DFT results

- a Ga dangling bond (backed by three N) near the interface of SiO2 on the polar faces of Al0.25Ga0.75N, 0.6 Å into the Al0.25Ga0.75N from interface 1, the metal face, (0001), of Al0.25Ga0.75N against SiO2: DFT-HSE06 (remark: one site in one model; shallow levels aren't counted) q(EF = E_VBM), Al0.25Ga0.75N 1 e, q (EF at Al0.25Ga0.75N CBM) 0.00 e
- dangling orbital on nitrogen back-bonded to one Al and two Ga atoms close to where Al2O3 meets the Al0.25Ga0.75N(0001) surface, Al2O3/Al0.25Ga0.75N interface 2, nitrogen-polar (000-1) orientation of the Al0.25Ga0.75N, 1.3 Å into the Al0.25Ga0.75N: HISS (remark: one site in one model; shallow levels aren't counted) q(EF = E_VBM), Al0.25Ga0.75N 0.00 e, q (EF at Al0.25Ga0.75N CBM) -1 e
- N vacancy near the interface of Si3N4 on the polar faces of Al0.25Ga0.75N, N-face (000-1) Al0.25Ga0.75N/a-Si3N4 interface 2, site 1.8 Å into the Si3N4, bonded to 3 Si: DFT-HSE06 (remark: one site in one model; shallow levels aren't counted) q(EF = E_VBM), Al0.25Ga0.75N 3 e, q (EF at Al0.25Ga0.75N CBM) -1 e